Computed values

* [MoO3(C6H4NO2)(OH)]2− in water, distorted octahedral, singlet, ligand bound by 1 carboxyl O and 1 ring N; ligand, in any protonation state: picolinate: ωB97M-V/SMD//B3LYP-D4 with no outer waters intrinsic atomic orbital charge on Mo 1.79 e, intrinsic atomic orbital charge on the picolinate ligand -0.66 e, mean intrinsic atomic orbital charge per oxo ligand -0.83 e, intrinsic atomic orbital charge on the hydroxide ligand -0.63 e, intrinsic atomic orbital charge on the most positive H 0.369 e
* a-HfO2 surface, F surface density 6.7 nm⁻², etch step *HfF4 + HCl(g) → *HfF4-Cl + H (on 1 O) (HCl splitting its H-Cl bond), reactant-state bonds at one Hf centre: r(Hf–O) = 1.96/2.03/2.03 Å, r(Hf–F) = 2.16/2.18/2.25/2.43 Å, cell area = 1.19 nm²: r2SCAN+rVV10 (remark: not checked against measurements; one patch of a glass that a learned potential made; one site of one small amorphous model; the surface is metastable, as it has a lower form) adsorption energy before reaction (negative if bound) -0.71 eV
* aqueous InCl2(H2O)-SbH2 + OH⁻ reaction (In–Sb cleavage, InSb cluster model), extra explicit H2O: 3, etchant: 1 mol/L, reaction type: hydrolysis: PBE0-D3(BJ)/SMD//B3LYP-D4 (remark: this method missed its lab check; no saddle was found, so a constrained structure stands in for it; includes the metal's uptake of water; the metal may hold too few waters) Gibbs energy of the first transition state relative to the separated reactants (In-Sb breaks, 25 °C) 86.8 kJ/mol
* a-InGaZnO4, O atom (bonded to 1 In, 2 Ga and 1 Zn; 3.84 Å from the defect) at an O vacancy (charge +2; the missing O was bonded to 1 In, 1 Ga and 1 Zn; nearest metals In at 2.1 Å, Ga at 2.3 Å, Zn at 2.4 Å, In at 3.0 Å and In at 3.4 Å): HSE06 on r2SCAN geometries (remark: such values missed their lab check; a learned potential made the glass) quadrupole coupling C_Q of ¹⁷O -2.66 MHz
* Ir–CF3C(O)CC(CF3)O bond cleavage in Ir(CF3C(O)CC(CF3)O)(CO)2*, yielding Ir(CO)2* and CF3C(O)CC(CF3)O*, on Ir(211): RPBE//rev-vdW-DF2 (remark: this method puts whole depositions too far uphill) reaction energy (each species adsorbed separately) -1.42 eV
* wurtzite AlN with Sc on 12.5% of the cation sites, stress-free, one quasi-random Al42Sc6N48 cell, single domain: HSE06 piezoelectric constant e33 1.86 C/m², piezoelectric constant e31 -0.66 C/m², piezoelectric constant e15 -0.30 C/m², piezoelectric constant e31,f of a clamped film -1.41 C/m²
* monoclinic HfO2(001)/amorphous SiO2 stack, O atom (bonded to 4 Hf at 2.12 to 2.63 Å; 2.6 Å from the defect's centre; 2.6 Å into the monoclinic HfO2 from the interface) at an O vacancy (charge -1; spin moment 1 μB; 1.5 Å into the monoclinic HfO2 from the interface) in a stack: PBEsol ΔSCF on HSE06 geometries (remark: atoms' shifts narrowly missed their lab check; one small model of the interface) initial-state part of the O 1s shift (relative to the same atom without the defect) -0.15 eV, final-state (screening) part of the O 1s shift (relative to the same atom without the defect) -0.15 eV
* otherwise H-covered GaN(0001), reaction CH3* + H* → CH2* + H2(g) (elimination from an adsorbed fragment; the group's H leaves with the other site's H) at two neighbouring top atoms (Ga-CH3 and Ga-H), H on three top atoms in four, 1.05 nm² cell: r2SCAN+rVV10 (remark: not checked against measurements) reaction energy (to the separated products) 1.97 eV, reaction energy (to the separated products, at the best site found) 1.85 eV, reaction energy (to the adsorbed products, before desorption) 1.86 eV, desorption energy of the gaseous product 0.12 eV
* aqueous conversion of [Mn(C6H5N3)(H2O)5]²⁺ (octahedral, sextet, ligand bound by 1 ring N, protonated at ring N) to [Mn(C6H5N3)(H2O)4]²⁺ (trigonal bipyramidal, sextet, ligand bound by 1 ring N, protonated at ring N), balanced by liquid water; ligand, in any protonation state: benzotriazole: LC-ωPBE-D3(BJ)/SMD//B3LYP-D4 with no outer waters (remark: not checked against measurements) standard Gibbs energy change at 25 °C 13.0 kJ/mol
* NiSi (Pnma), freestanding 1.84-nm-thick (010)-oriented thin film, 11-atomic-layer film with current flowing along [100] at 300 K: r2SCAN (remark: not checked against measurements) ballistic conductance per width 14.5 G₀/nm, ballistic conductance per cross-sectional area 0.610 ×10¹⁵ S/m², ratio to the bulk's ballistic conductance per area 0.943, ratio to the bulk's conductivity (at the same constant relaxation time) 0.712
* α-Al2O3 (R-3c), As on Al's site, neutral, 1e20 defects/cm³: HSE06 (partly with r2SCAN force constants) + T-matrix and Boltzmann transport (remark: the same calculation in r2SCAN missed its lab check) mean phonon-defect scattering rate (2 THz) 0.93 ns⁻¹, mean phonon-defect scattering rate (3 THz) 7.2 ns⁻¹, mean phonon-defect scattering rate (4 THz) 70 ns⁻¹, mean phonon-defect scattering rate (6 THz) 150 ns⁻¹, mean phonon-defect scattering rate (8 THz) 160 ns⁻¹, mean phonon-defect scattering rate (12 THz) 140 ns⁻¹
* clean (110) surface of molybdenum, reaction [C5H7O2]* + MoCl5 → Cl* + [C5H7O2]MoCl4* at a full inhibitor layer of acetylacetone (enol) (bound by Hacac → C5H7O2* + ½ H2; 3.3 per nm²), in-plane cell area 1.54 nm², pressure of the gas 10 Pa: transition-state theory on optB88-vdW//r2SCAN+rVV10 (remark: not checked against measurements; each molecule is taken to wait as the bound ion; from a constrained structure, not a true saddle; the adsorbed precursor is ionized, so this holds only at about one per cell; with estimated vibrations) Arrhenius activation energy of the reaction from the adsorbed state (400 °C) 1.28 eV, log10 of the rate constant of the reaction from the adsorbed state in s⁻¹ (400 °C) 2.4, log10 of the forward rate per site in s⁻¹, ignoring the reverse reaction (400 °C) 1.3
* gas-phase reaction MoCpMe(CO)3 + H2 → MoHMe(CO)3 + CpH: r2SCAN-D4//PBE0-D3(BJ) (remark: not checked against measurements) reaction enthalpy at 298 K 233.7 kJ/mol
* reaction Si3Cl8(g) → Si(SiCl3)Cl2(g) + SiCl3(g), parent molecule: octachlorotrisilane: PBE0-D3(BJ)//ωB97X-D3(BJ) (remark: not checked against measurements) bond dissociation energy at 0 K 3.10 eV
* clean (0001) surface of ruthenium, phenylphosphonic acid adsorbed, surface cell area 1.01 nm²: transition-state theory on r2SCAN+rVV10 Arrhenius activation energy of molecular desorption (250 °C) 3.89 eV, log10 of the prefactor of molecular desorption in s⁻¹ (250 °C) 19.5, log10 of the rate constant of molecular desorption in s⁻¹ (150 °C) -26.9, log10 of the rate constant of molecular desorption in s⁻¹ (250 °C) -18.0, log10 of the rate constant of molecular desorption in s⁻¹ (350 °C) -12.0, log10 of the rate constant of molecular desorption in s⁻¹ (450 °C) -7.7
* aq. HO2⁻ oxidation of Si(SiH3)2(OH)-GeH3 (Si-Ge bond, cluster model for SiGe), stepwise oxidation mechanism, 3 additional explicit waters, etchant concentration 1 mol/L: PBE0-D3(BJ)/SMD//B3LYP-D4 (remark: this method missed its lab check) Gibbs energy of the reactant complex relative to the separated reactants (25 °C) 23.9 kJ/mol, Gibbs energy of the intermediate relative to the separated reactants (adduct, 25 °C) 0.6 kJ/mol, Gibbs energy of the second transition state relative to the separated reactants (Ge-O forms, Si-Ge breaks, O-O breaks and H transfer, 25 °C) 11.9 kJ/mol, Gibbs energy of the product complex relative to the separated reactants (25 °C) -428.4 kJ/mol